Compound	Symmetry	Case	Theory	Remark	Result
CsAgCdS₂	P2/c, #13	-	PET-OMAD-S (machine-learned potential)	-	lowest zone-centre optic mode frequency (negative when imaginary) 30.07 cm^-1
FeBi₂PbO₆	R3, #146	R3 site ordering, fraction of unlike pairs = 29%	DFT-PBEsol	doubtful	ΔE_f -1.2 eV per atom